Simulation summary

Ti2RhGa (F-43m)
functional: r2SCAN
N(EF): 0.61 per eV per atom